When MoF6 adsorbed on H-terminated 4H-SiC(0001) (one H per surface Si atom) (0.98 nm² supercell, gas pressure 10 Pa) is calculated with transition-state theory on rev-vdW-DF2//r2SCAN+rVV10 (remark: not checked against measurements; an electron probably moves on adsorption; on the hexagonally stacked one of this polytype's two terraces), the log₁₀ of the equilibrium fractional surface coverage of the undissociated molecule at 250 °C, reactions excluded is -10.0.

When tetraisopropoxohafnium adsorbed on a full inhibitor layer of bis(dimethylamino)dimethylsilane (bound by SiMe2(NMe2)2 + H* → SiC4H12N* + C2H7N; 1.7 per nm²), less one molecule per cell, on amorphous HfO2 with 6.7×10¹⁴ OH/cm² (1.19 nm² supercell, gas pressure 10 Pa) is calculated with transition-state theory on optB88-vdW//r2SCAN+rVV10 (remark: not checked against measurements; crowded by its periodic images; one patch of a glass that a learned potential made; with estimated vibrations), the log₁₀ of the equilibrium fractional surface coverage of the undissociated molecule at 250 °C, reactions excluded is -0.1.

We ran transition-state theory on rev-vdW-DF2//r2SCAN+rVV10 on Mo(CO)6 adsorbed on a full inhibitor layer of 1,3-dimethylimidazol-2-ylidene (bound by IMe → C5H7N2* + ½ H2; 3.4 per nm²) on clean (100) surface of TiN (1.78 nm² supercell, gas pressure 10 Pa) (remark: not checked against measurements; its electronic state is in doubt; the adsorbed precursor is ionized, so this holds only at about one per cell; with estimated vibrations) and found that its log₁₀ of the equilibrium fractional surface coverage of the undissociated molecule at 250 °C, reactions excluded is -6.4.

When H2 adsorbed on a full inhibitor layer of benzenethiol (bound by PhSH → C6H5S* + ½ H2; 2.0 per nm²) on clean tungsten (110) surface (1.48 nm² supercell, gas pressure 10 Pa) is calculated with transition-state theory on rev-vdW-DF2//r2SCAN+rVV10 (remark: r2SCAN+rVV10 missed its lab check on layers' densities and losses), the log₁₀ of the equilibrium fractional surface coverage of the undissociated molecule at 250 °C, reactions excluded is -7.4.